First-principles data

## gas-phase reaction Si(CH3)2(N(CH3)2)2 + Si(OH)(OSiH3)3 → Si(CH3)2(N(CH3)2)(OSi(OSiH3)3) + HN(CH3)2, second reactant: a molecular model of a lone silanol; surface modeled: silica
PBE0-D3(BJ)//ωB97X-D3(BJ) results
remark: not checked against measurements
enthalpy of reaction at 298 K: -80.0 kJ/mol

## gas-phase reaction CH3CH2CH2N(CH3)CH3 → CH3N(CH2)CH3 + C2H5
rev-vdW-DF2//PBE0-D3(BJ) results
remark: not checked against measurements
reaction enthalpy at 298 K: 314.1 kJ/mol

## gas-phase reaction WOI3 → WI3 + O
ωB97M(2)//PBE0-D3(BJ) results
remark: not checked against measurements
reaction enthalpy at 298 K: 705.5 kJ/mol

## gas-phase reaction SiI3OCH(CH2N(CH3)2)(CH3) → SiI3OC(CH2)(CH3) + HN(CH3)2
optB88-vdW//PBE0-D3(BJ) results
remark: not checked against measurements
reaction enthalpy at 298 K: 73.5 kJ/mol

## the gas-phase reaction Al(N(CH3)2)2(hfac) → Al(N(CH3)2)2 + hfac, hfac: hexafluoroacetylacetonate
optB88-vdW//PBE0-D3(BJ) results
remark: not checked against measurements
reaction enthalpy at 298 K: 555.2 kJ/mol

## the gas-phase reaction Ru(C6H6)(chd) → Ru(C6H6) + chd, chd: 1,3-cyclohexadiene
RPBE//PBE0-D3(BJ) results
remark: not checked against measurements
reaction enthalpy at 298 K: 293.6 kJ/mol

## gas-phase reaction P(OMe)3 + H2O → P(OH)(OMe)2 + MeOH
PBE0-D3(BJ) results
remark: not checked against measurements
reaction enthalpy at 298 K: 5.7 kJ/mol
ΔS of reaction at T = 298 K and p = 1 bar: 15 J/(mol K)

## gas-phase reaction BH2(NEt2) → BH2(NHEt) + C2H4
r2SCAN-D4//PBE0-D3(BJ) results
remark: not checked against measurements
reaction enthalpy at 298 K: 81.5 kJ/mol

## gas-phase reaction Sb(OMe)3 + H2O → Sb(OH)(OMe)2 + MeOH
r2SCAN-D4//PBE0-D3(BJ) results
remark: not checked against measurements
reaction enthalpy at 298 K: -2.1 kJ/mol

## gas-phase ligand exchange Rh(Me-amd)(CO)2 + BH3 → RhH(CO)2 + BH2N(C(CH3)(NCH3))(CH3), Me-amd: N,N'-dimethylacetamidinate
PBE0-D3(BJ)//ωB97X-D3(BJ) results
remark: not checked against measurements
enthalpy of reaction at 298 K: -25.1 kJ/mol

## protolytic elimination of HCl from MoO<sub>2</sub>Cl<sub>2</sub> + HCOOH to form MoO<sub>2</sub>(HCOO)Cl in the gas phase
r2SCAN-D4//ωB97X-D3(BJ) results
remark: the same calculation in ωB97M-V missed its lab check on transition metals' reaction enthalpies
enthalpy of reaction at 298 K: 22.1 kJ/mol

## gas-phase reaction Zn(C2H5)(acac) → Zn(C2H5) + acac, acac: acetylacetonate
rev-vdW-DF2//PBE0-D3(BJ) results
remark: not checked against measurements
reaction enthalpy at 298 K: 375.8 kJ/mol